Simulation summary

* BeHg3Te4 (I-42m, #121): HSE06 lattice constant a 6.325 Å, lattice parameter c 12.58 Å, mass density 7.400 g/cc, mean nearest-neighbour distance 2.602 Å